DFT results

Crystal  Case  Theory  Remark  Result
amorphous InGaZnO4  O atom (bonded to 1 In, 1 Ga and 2 Zn; 3.28 Å from the defect) at an O vacancy holding two H (charge +2; as one H on metal and a hydroxyl; the missing O was bonded to 2 In and 1 Ga; nearest metals Ga at 1.8 Å, In at 2.1 Å, In at 3.0 Å, Ga at 3.7 Å and Ga at 3.7 Å)  HSE06 on r2SCAN geometries  such values missed their lab check; a learned potential made the glass  ¹⁷O quadrupolar coupling constant C_Q 3.68 MHz
a-In-Zn-O (cation ratio In:Zn = 1:3)  O atom (bonded to 2 In and 2 Zn; 2.67 Å from the defect) at interstitial H (charge -1; as H on metal; nearest metals Zn at 1.6 Å, Zn at 1.9 Å, In at 2.7 Å, Zn at 2.9 Å and Zn at 2.9 Å)  LAK on r2SCAN geometries  such values missed their lab check; a learned potential made the glass; usually not the lowest form at this charge; includes a lasting rearrangement of the glass  ¹⁷O quadrupolar coupling constant C_Q -1.97 MHz
amorphous In-Ga oxide (In:Ga = 3:1)  O atom (bonded to 3 In; 3.53 Å from the defect) at an O vacancy holding one H (charge -1; as H on metal; the missing O was bonded to 1 In and 2 Ga; nearest metals Ga at 1.7 Å, Ga at 1.9 Å, In at 2.0 Å, In at 3.2 Å and Ga at 3.2 Å)  r²SCAN  such values missed their lab check; a learned potential made the glass; it may ionize in a larger cell; metals trap two of the electrons, and in HSE06 such forms are almost never as stable as charge +1  ¹⁷O quadrupolar coupling constant C_Q 5.52 MHz; asymmetry parameter η of the electric field gradient tensor 0.72
amorphous oxide with a metal composition of In:Ga:Zn = 1:1:2  O atom (bonded to 1 In and 3 Zn at 1.90 to 2.07 Å), pristine structure from quench run 4  LAK on r2SCAN geometries  such values missed their lab check; a learned potential made the glass  ¹⁷O quadrupolar coupling constant C_Q -3.22 MHz
amorphous oxide with a metal composition of In:Ga:Zn = 1:3:6  O atom (bonded to 1 Ga and 3 Zn at 1.84 to 2.11 Å), pristine structure from quench run 4  LAK on r2SCAN geometries  such values missed their lab check; a learned potential made the glass  ¹⁷O quadrupolar coupling constant C_Q -3.20 MHz
amorphous-phase Ga₂O₃  O atom (bonded to 3 Ga at 1.83 to 1.95 Å), pristine structure from quench run 2  LAK on r2SCAN geometries  such values missed their lab check; a learned potential made the glass  ¹⁷O quadrupolar coupling constant C_Q 6.42 MHz
amorphous oxide with a metal composition of In:Ga:Zn = 2:1:1  O atom (bonded to 2 In and 2 Zn; 2.83 Å from the defect) at interstitial H (charge +1; as a hydroxyl; nearest metals Zn at 2.5 Å, In at 2.5 Å, In at 2.6 Å, Ga at 2.7 Å and In at 3.1 Å)  r²SCAN  such values missed their lab check; a learned potential made the glass  ¹⁷O quadrupolar coupling constant C_Q -2.48 MHz; asymmetry parameter η of the electric field gradient tensor 0.68
amorphous oxide with a metal composition of In:Ga:Zn = 1:4:1  O atom (bonded to 1 In, 2 Ga and 1 Zn; 3.05 Å from the defect) at interstitial H (charge -1; as H on metal; nearest metals In at 1.9 Å, In at 2.0 Å, Zn at 2.8 Å, In at 2.9 Å and Ga at 3.2 Å)  LAK on r2SCAN geometries  such values missed their lab check; a learned potential made the glass; usually not the lowest form at this charge  ¹⁷O quadrupolar coupling constant C_Q 2.30 MHz